Computed values

clean (111) surface of platinum, Cl atom (in ClH2Si; bonded to Si, and to Pt of the surface) of the adsorbed product of the step SiH2Cl2 → SiH2Cl* + Cl*, surface coverage 0.94 nm⁻²
functional: PBEsol ΔSCF on r2SCAN+rVV10 geometries
remark: not checked against measurements; the program warned about the relaxation's electronic state; the product may have lower forms
ΔBE(Cl 2p3/2) vs. Cl bonded to Si in SiH₂Cl₂(g) (adsorbate-free surface work function Φ added): -1.95 eV

α-Al₂O₃, Ag_Al, charge +1, spin 1/2, about C1 symmetry, nucleus: Al with 6 O at 1.82 to 1.99 Å, 2.85 Å from the atom with the most spin
functional: r2SCAN on HSE06 geometries
quadrupole coupling constant C_Q(²⁷Al): -2.15 MHz
local spin population from Voronoi analysis: -0.002 electrons

pristine CoSi₂(111) terminated by a complete Si–Co–Si triple layer, Ni atom (bonded to 6 C, and to Si and Co of the surface) of intact adsorbed NiCp2, surface coverage 0.91 nm⁻²
functional: r2SCAN ΔSCF on r2SCAN+rVV10 geometries
remark: not checked against measurements; partly dissociated, with a bond stretched by over 18%; less sure for a transition metal in a compound
XPS chemical shift of Ni 2p3/2 vs. Ni bonded to 4 C in Ni(CO)₄(g) (adsorbate-free surface work function added): -3.58 eV
Ni 2p3/2 binding-energy shift excluding final-state relaxation, with the pre-adsorption surface work function added (reference: Ni bonded to 4 C in gas-phase Ni(CO)₄): -0.70 eV
final-state (FS) term of the Ni 2p3/2 CLS (ref. Ni bound to 4 C in Ni(CO)₄ gas, adsorbate-free surface WF added): -2.88 eV

amorphous SiO₂ surface with 4.1 OH groups per nm², band of the antisymmetric C-H stretch of CH3 bonded to N (the higher in wavenumber of 2 such; one mode per cell) at the reacting site after the step (O)2Hf(NEtMe)2* + H2O → (O)2Hf(NEtMe)(OH)* + HNEtMe (earlier: Hf(NEtMe)4 binds at O-H and loses NEtMe as HNEtMe, then the grafted group loses NEtMe as HNEtMe to another O-H), 1.5 nm² per periodic cell
functional: DFT (PBEsol)
remark: not checked against measurements; one small patch, and a learned potential made the glass; the product may have lower forms; rough, from few k-points
IR intensity per cell summed over both in-plane directions: 17 km/mol

p(2×1)-O/Mo(110) (0.5 ML, threefold hollow), C atom (bonded to 3 H and Al; one of 2 alike) of intact adsorbed AlMe2(OiPr), surface coverage 0.89 nm⁻²
functional: r2SCAN ΔSCF on r2SCAN+rVV10 geometries
remark: not checked against measurements; at best metastable, as a reacted form is lower
initial-state part of the C 1s shift (relative to C bonded to 3 H and Al in gaseous AlMe2(OiPr), after adding the adsorbate-free surface's work function): 0.34 eV

amorphous In-Ga mixed oxide with a molar In-to-Ga ratio of 1:5, O atom (bonded to 2 In and 1 Ga; 3.97 Å from the defect) at an O vacancy holding one H (charge -1; as H on metal; the missing O was bonded to 1 In and 2 Ga; nearest metals In at 1.9 Å, Ga at 2.0 Å, Ga at 2.8 Å, Ga at 3.5 Å and Ga at 3.6 Å)
functional: HSE06 on r2SCAN geometries
remark: such values missed their lab check; a learned potential made the glass; it may ionize in a larger cell; metals trap two of the electrons, and in HSE06 such forms are almost never as stable as charge +1
C_Q(¹⁷O): 5.82 MHz

amorphous Si₂N₂O surface bearing 1.7 NH₂ groups, 3.4 OH groups and 3.4 NH groups per square nanometer, etch step (*NH)(*O)SiF2 + HF(g) → (*NH)SiF3 + *OH (HF breaking the Si-O back bond; once the site has reacted with 1 HF), Si with initial-state bonds to F at 1.58 and 1.60 Å, to O at 1.62 Å and to N at 1.68 Å, 1.62 Å bond cleaving, in a 1.18 nm² cell
functional: rev-vdW-DF2//r2SCAN+rVV10
remark: not checked against measurements; its edge-sharing tetrahedra may be unusually reactive; one patch of a glass that a learned potential made; one site of one small amorphous model; the surface is metastable, as it has a lower form
ΔE (separated reactants → product): -0.20 eV

SiClI* → SiI* + Cl* on the Mo/Si-terminated (110) surface of tetragonal MoSi₂
functional: rev-vdW-DF2
remark: this method missed its lab check
activation barrier relative to the adsorbed reactant: 0.46 eV

3C-SiC (space group F4̄3m, No. 216), H_C, q = +1, H displaced from the lattice site on relaxation, similar to a vacancy–interstitial complex
functional: r2SCAN + T-matrix
remark: not checked against measurements; the defect's scattering is probably a little low; a charged defect's resonance can depend on the cell's size
lowest resonance frequency in phonon scattering from the phase shifts, including broad resonances: 4.8 THz

HfZrO4 (space group Pc), Sc on Hf's site next to Sr on Hf's site, polar orthorhombic phase, Hf and Zr in alternate (001) planes, charge 0, spin 1/2, about C1 symmetry, nucleus: Zr with 7 O at 2.01 to 2.29 Å, 4.04 Å from the atom with the most spin
functional: hybrid DFT (HSE06)
remark: a lower, rearranged state exists; the isotropic part is numerically unsure by about 3 MHz; the isotropic part lacks core polarization
⁹¹Zr hyperfine interaction tensor eigenvalue closest to zero: -13.7 MHz
intermediate-magnitude principal value of the ⁹¹Zr hyperfine tensor: -13.9 MHz
largest-magnitude principal value of the ⁹¹Zr hyperfine tensor: -29.6 MHz

inward diffusion of O at the Sc-terminated ScSi(010) surface, axes c < a < b, 1.7 O atoms/nm², from its most stable site up to 2.15 Å deep to that 2.15 to 4.3 Å deep
functional: BEEF-vdW + harmonic transition-state theory on rescaled rev-vdW-DF2 geometries and vibrations
remark: not checked against measurements; run without spin, though it may be magnetic
log₁₀(k/s⁻¹) at 200 °C: 9.7
log₁₀(k/s⁻¹) at 300 °C: 10.3
log₁₀(k/s⁻¹) at 400 °C: 10.7

clean (0001) surface of ruthenium, band of the rock of CH3 bonded to N (mixed with the antisymmetric N-C stretch of CH3 bonded to N; the 3rd highest in wavenumber of 3 such; 2 modes per cell) at the reacting site before the step NMe2* → NMe* + CH3* (earlier: NMe2 is adsorbed alone), 1.0 nm² per periodic cell
functional: DFT (PBEsol)
remark: such values missed their lab check in r2SCAN+rVV10
ω_harm (intensity-weighted mean): 1013 cm^-1

hydroxylated wurtzite ZnO(0001), with 5.6 bridging OH per nm², ordered monolayer of the aminosilane C8H21NSi (O-H* + R-SiMe2(NMe2) → O-SiMe2R* + HNMe2, R = butyl)
functional: BEEF-vdW on rev-vdW-DF2 geometries
remark: not checked against measurements; the polar slab has an unscreened field; a small difference, which magnifies errors
reaction energy ΔE_r per molecule inserted into the monolayer (from 2.22 to 2.77 molecules/nm², negative if downhill): -1.3 eV

amorphous Ga-Zn mixed oxide with a molar Ga-to-Zn ratio of 5:1, O atom (bonded to 2 Ga and 1 Zn; 2.49 Å from the defect) at interstitial H (charge -1; as a hydroxyl; nearest metals Ga at 2.3 Å, Zn at 2.4 Å, Ga at 2.6 Å, Ga at 3.1 Å and Zn at 3.2 Å)
functional: LAK on r2SCAN geometries
remark: such values missed their lab check; a learned potential made the glass; metals trap two of the electrons
C_Q(¹⁷O): -2.22 MHz

reaction SiH2I2* → SiH2I* + I* on Si-terminated IrSi(011) (axes b < a < c) precovered with 2.5 CH2CHCH2 per nm², slab cell with a surface area of 1.57 nm²
functional: optB88-vdW//rev-vdW-DF2
remark: the same calculation in rev-vdW-DF2 missed its lab check on clean surfaces' barriers; it may split as it lands; the saddle is mainly another motion than the bond's breaking
activation barrier relative to the adsorbed reactant: 0.80 eV

MgZn₇Se₈ (space group F4̄3m, No. 216), Gd_Zn, ordered compound, not a random alloy, Wyckoff site 4b, 4 × Se at d_avg = 2.47 Å
functional: r2SCAN with HSE06 band edges + a hydrogenic model with r2SCAN's band mass
remark: the host's gap may be too narrow; this method missed its lab check; 4f levels left out
(1+/0) level relative to the valence band maximum: 2.47 eV
(1+/0) level's depth below the conduction band minimum: 0.02 eV

CuAl₂ (space group I4/mcm, No. 140), freestanding 1.1-nm-thick (100)-oriented thin film, [010] transport at 300 K, 11-atomic-layer slab with two Al-terminated surfaces, each cleaved 1.09 Å above the underlying Al layer, top side carrying an ordered F adlayer of 3.5 × 10¹⁴ atoms/cm²
functional: RPBE on rescaled r2SCAN geometries
remark: not checked against measurements; partly reconstructed from the ideal cut
ballistic conductance per width G/W at -0.2 eV relative to the Fermi level: 9.88 G₀/nm
ballistic conductance per width G/W at -0.1 eV relative to the Fermi level: 10.4 G₀/nm
ballistic conductance per width G/W at +0.1 eV relative to the Fermi level: 10.3 G₀/nm
ballistic conductance per width G/W at +0.2 eV relative to the Fermi level: 9.93 G₀/nm

reaction Ti(CH3CH(CH3)O)4(g) → Ti(s) + 3 CH3C(CH3)O(g) + CH3CH2CH3(g) + H2O(g)
functional: optB88-vdW//rev-vdW-DF2
remark: this method missed its lab check, putting depositions too far uphill
reaction energy from total electronic energies: 5.97 eV
ΔG_rxn (200 °C, each gas at 1 bar): 2.46 eV
ΔG_rxn (300 °C, each gas at 1 bar): 1.79 eV
ΔG_rxn (400 °C, each gas at 1 bar): 1.13 eV

O on C's site with added H near the interface of nitrided SiO2 on the polar faces of 4H-SiC, 3.3 Å inside 4H-SiC at interface 1 with nitrided SiO₂ (Si face, (0001))
functional: TASK
remark: one site in one model; one charge is only metastable; the same calculation in HSE06 missed its lab check
thermodynamic transition level ε(+3/+1) relative to the 4H-SiC valence band maximum: -0.13 eV
thermodynamic transition level ε(+2/+1) relative to the 4H-SiC valence band maximum: -1.54 eV

Ga₃AlP₄ (space group P4̄3m, No. 215), Fᵢ, alloy with ordered site occupancies, growth conditions best suited to forming the defect, μ_F − μ_F(elemental) = -4.67 eV
functional: r2SCAN with HSE06 band edges
remark: a lower state may be missing; not checked against measurements
charge-state +1 formation energy (E_F at the VB maximum): 2.53 eV
charge-state -1 formation energy (E_F at the VB maximum): 3.40 eV
E_form (E_F at midgap): 2.26 eV

rock-salt CaO with 4 Ba for Ca in 16 formula units, one quasi-random cell, stress-free, space group P1, pseudocubic axes a ≤ b ≤ c, single domain at 0 K and fixed strain
functional: DFT (PBEsol)
remark: not checked against measurements
large-signal permittivity along a over ±1 MV/cm: 27.2
field-induced polarization along a at 1 MV/cm (stiffer sense): 2.29 μC cm⁻²
stored energy density at 1 MV/cm along a (stiffer field polarity): 1.14 J/cm³
polarization change ΔP along a under 1 MV/cm applied in the dielectrically softer sense: 2.35 μC cm⁻²
energy stored per unit volume at 1 MV/cm along a, in the more easily polarised sense: 1.17 J/cm³

the reaction SiH2I2* → SiHI2* + H* on Si-terminated TaSi2(10-12) precovered with 9.2 Cl per nm², 1.53 nm² cell
functional: harmonic transition-state theory on r2SCAN+rVV10//rev-vdW-DF2
remark: the same calculation in rev-vdW-DF2 missed its lab check on clean surfaces' barriers; the layer has a lower arrangement that the search missed; the surface itself rearranges; counts from the reactant's rearranged layer; the top may be too high, as its layer is in a higher form than the reactant's; may include a further rebuilding of the surface; the layer is metastable
log10 γ (reaction probability per gas-phase collision with the surface, no blocking by the layer, 300 °C): -21.1

cubic Y₂O₃ (space group Ia3̄, No. 206), nearest-neighbor N_O–Hᵢ pair, charge -1, spin 1/2, about C1 symmetry, nucleus: N with 1 H at 1.03 Å and 4 Y at 2.32 to 2.43 Å, part of the defect, 2.43 Å from the atom with the most spin
functional: hybrid DFT (HSE06)
remark: this charge is never the stable one
smallest-magnitude principal value of the ¹⁴N hyperfine tensor: 2.84 MHz
¹⁴N principal hyperfine coupling constant (middle by magnitude): 2.89 MHz
largest-magnitude principal value of the ¹⁴N hyperfine tensor: 3.55 MHz
core-polarization contribution to the ¹⁴N isotropic hyperfine coupling constant: -0.12 MHz

C₂H₂* → 2 CH* on Al-terminated NiAl(100)
functional: harmonic transition-state theory on rev-vdW-DF2
remark: this method missed its lab check on barriers
lg(k_fwd/s⁻¹) at 200 °C: -6.6
lg(k_fwd/s⁻¹) at 300 °C: -3.1
lg(k_fwd/s⁻¹) at 400 °C: -0.6
base-10 logarithm of the per-site reverse rate constant in s⁻¹ at 300 °C and unit coverages: -5.0
log10 of the reactive sticking coefficient at 300 °C: 0.0

ZnInGaO₄ (space group R3m, No. 160), Fe_Zn, ordered structure, charge state +2, 4 unpaired electrons, free-carrier scattering neglected, defect concentration 1 × 10²⁰ cm⁻³
functional: r2SCAN + T-matrix and Boltzmann transport
remark: this method missed its lab check on dopants that give free carriers; leaves out scattering by the defect's spin or reorientation; the real, disordered material conducts heat much less well
avg. phonon-defect scattering rate (ΔM only, f = 1.5 THz): 0.012 ns⁻¹

hexagonal La₂O₃ (space group P3̄m1, No. 164), C_O, spin magnetic moments of 0 and 1 μB in charge states +4 and +3, respectively, metastable in charge state +4
functional: HISS
remark: one charge is never the lowest (negative U); this method missed its lab check
(4+/3+) level relative to the valence band maximum: 3.20 eV
(4+/3+) level's depth below the conduction band minimum: 2.69 eV

transition state 3 of the Si(OSiH₃)F₂-OSiH₃ + HF₂⁻ reaction in water (Si–O scission pathway, cluster model of SiO₂), 2 further explicit waters, etchant at 1 mol/L, associative path; at this point: H transfer
functional: ωB97M-V/SMD//B3LYP-D4
Si-O Wiberg bond order (bond to the leaving group): 0.46
IAO atomic charge at the Si centre: 1.95 e
IAO-derived partial atomic charge on the O being displaced: -0.94 e

F-terminated monoclinic HfO₂(001) (7.6 bridging F/nm²), surface Hf atom (bonded to 4 O and 2 F, and to O of the adsorbate; 1.0 Å below the adsorbate-free surface's top heavy atom; one of 2 alike) beside reacted Si(OEt)4 (split into C6H15O3Si (on Hf and O) and C2H5O (on Hf)), surface coverage 0.95 nm⁻²
functional: PBEsol ΔSCF on r2SCAN+rVV10 geometries
remark: its lab check passed, but had no case like this; one of several forms of this termination; the surface is metastable, as it has a lower form; its calibration, in a metal, may not carry over; other products may be lower; less sure for a transition metal in a compound
binding energy E_b of the hafnium 4f7/2 level with respect to the vacuum level of the surface without adsorbates (calibrated to one measured line): 22.35 eV

NH2 adsorbed on Rh(111) precovered with 11.9 O per nm², 1.01 nm² cell
functional: rev-vdW-DF2
q_Bader(ads): -0.10 e
work function shift upon adsorption: -0.68 eV
highest adsorbate normal-mode frequency (harmonic approximation): 3412 cm^-1

Si0.5Ge0.5(100)-(2×1), with one H on each dimer atom, then modified (added O: 13.1 per nm²), recoil ejection of SiO2(OH)2 from the surface, kick along the outward normal to the group SiO2(OH)2 as a whole with ligands that it shared with its neighbours, which has 1 O-Ge and 1 O-Si bonds to the surface and whose Si lies 1.80 Å below the highest atom, 1.22 nm² cell at 0 K
functional: DFT (r2SCAN)
O–Ge bond length to the surface before the recoil: 1.81 Å
O–Si bond length to the surface before the recoil: 1.61 Å
mean internal Si-O bond length of the group before the kick: 1.62 Å
mean internal O-H bond length of the group before the kick: 0.96 Å
Q_Bader(group) before recoil: -1.42 e

bare tetragonal SrTiO3(001), TiO2-ended, ordered monolayer of the thiol C6H6S (R-SH → RS* + H*, R = phenyl, H* on a surface anion), packing density 4.95 molecules/nm², 3 per supercell
functional: rev-vdW-DF2
remark: this kind of calculation missed its lab check; such changes were mostly too negative; not every molecule is bonded to the surface; protons moved, so the layer isn't quite the equation's product
vacuum level shift ΔE_vac on coating, excluding band bending: 0.40 eV

AlN(0001) surface precovered with 3/4 ML OH and 1/4 ML H₂O atop Al, with 4.0 HF per nm² then adsorbed, 1.00 nm² slab cell
functional: r2SCAN+rVV10
remark: a rebuilt layer, which a real surface needn't reach; the polar slab has an unscreened field; the starting surface has a lower form
E_vac(modified) − E_vac(unmodified), each relative to the potential deep in the slab: 0.73 eV